DFT results

With TASK on r2SCAN geometries, we obtain for BP (F-43m) with Cd on 1.56% of the B sites (6.7×10²⁰ cm⁻³) (periodic array of neutral dopants, at the undoped r2SCAN lattice, no spin-orbit coupling) (remark: not checked against measurements; its carriers are neither clearly free nor bound; the valence band edge is ill-defined) an energy shift upon doping of the lowest component of the split valence band maximum of -0.430 eV, a spectral weight of the lowest sublevel of the split valence band edge of 41 %, a dopant-induced energy shift of the second-lowest-lying state split from the valence-band edge of 0.379 eV and a SW of the 2nd-lowest VBM sublevel of 55 %.
With TASK on r2SCAN geometries, we obtain for GaN (space group P63mc) doped with 1.2×10²¹ cm⁻³ Sn (2.78% of the N sublattice) (periodically repeated neutral dopants, lattice constants fixed at the undoped r2SCAN values, no SOC) (remark: not checked against measurements) a dopant-induced shift ΔE of the lowest-lying sublevel of the majority-spin valence-band edge of -0.122 eV, a weight of the valence band maximum (VBM) state in its lowest split level, majority spin of 79 %, a dopant-induced shift ΔE of the second-lowest sublevel of the majority-spin valence-band edge of 1.752 eV and a majority-spin spectral weight of the second-lowest VBM sublevel of 11 %.
With LAK on r2SCAN+rVV10 geometries, we obtain for Ru-doped 2H-WS2 (P63/mmc) with 4.17% of W sites substituted (7.7×10²⁰ cm⁻³) (bulk vdW solid, neutral dopant array, undoped-host lattice parameters from r2SCAN+rVV10, site point group mm2, SOC off) (remark: not checked against measurements; another form is close in energy, and other methods may prefer it; the valence band edge is ill-defined) an energy shift upon doping of the lowest component of the split valence band maximum of -0.171 eV, a spectral weight of the lowest sublevel of the split valence band edge of 66 %, a dopant-induced energy shift of the second-lowest-lying state split from the valence-band edge of 0.188 eV and a SW of the 2nd-lowest VBM sublevel of 28 %.
Calculations on heavily cadmium-doped AlSb (F-43m, 1.1×10²¹ dopant atoms/cm³ on 6.25% of the aluminum sites) (neutral dopants in a periodic supercell, lattice constants fixed at the undoped r2SCAN+rVV10 values, without SOC) with TASK on r2SCAN geometries (remark: not checked against measurements) yield an energy shift upon doping of the lowest component of the split valence band maximum of -0.695 eV, a spectral weight of the lowest sublevel of the split valence band edge of 9 %, a dopant-induced energy shift of the second-lowest-lying state split from the valence-band edge of 0.184 eV and a SW of the 2nd-lowest VBM sublevel of 89 %.